Simulation summary

solid Sn(C7H11N2)2 (C7H11N2 has SMILES CN(C)Cc1ccc[n-]1) (molecular crystal, space group P21/c, Z = 4 in the primitive cell) was studied in PBE0-D4//rev-vdW-DF2 (remark: the same calculation in rev-vdW-DF2 missed its lab check on differences between like compounds), where its static sublimation energy (no vibrations) equals 121.3 kJ/mol, its sublimation enthalpy at 298 K (estimated as the static energy minus 2RT) equals 116.4 kJ/mol and its D4 dispersion part of the static sublimation energy equals 115.8 kJ/mol.
Within rev-vdW-DF2, solid In(iPr-amd)2Cl (molecular crystal, space group C2/c, 2 formula units per primitive cell) (remark: this method missed its lab check on differences between like compounds; this functional's sublimation energies depend on the pseudopotentials) is found to have a static sublimation energy (no vibrations) of 145.1 kJ/mol, a sublimation enthalpy at 298 K of 141.6 kJ/mol, an energy to separate the crystal into unrelaxed molecules of 154.0 kJ/mol and an energy change of a free molecule on relaxing from its shape in the crystal of -9.0 kJ/mol.
SnBr4(s) (molecular crystal, space group P21/c, Z = 4 in the primitive cell) was studied in r2SCAN+rVV10//rev-vdW-DF2 (remark: the same calculation in rev-vdW-DF2 missed its lab check on differences between like compounds), where its static sublimation energy (no vibrations) equals 65.3 kJ/mol and its sublimation enthalpy at 298 K equals 60.3 kJ/mol.
Within rev-vdW-DF2, solid Zr(C15H39N4Si3)(NHtBu) (C15H39N4Si3 has SMILES C[Si](C)(C)[N-]CCN(CC[N-][Si](C)(C)C)CC[N-][Si](C)(C)C) (molecular crystal, space group Cc, 2 formula units per primitive cell, an ordered model of a disordered crystal) (remark: this method missed its lab check on differences between like compounds; this functional's sublimation energies depend on the pseudopotentials) is found to have a static sublimation energy (no vibrations) of 140.6 kJ/mol, a sublimation enthalpy at 298 K (estimated as the static energy minus 2RT) of 135.6 kJ/mol, an energy to separate the crystal into unrelaxed molecules of 148.1 kJ/mol and an energy change of a free molecule on relaxing from its shape in the crystal of -7.5 kJ/mol.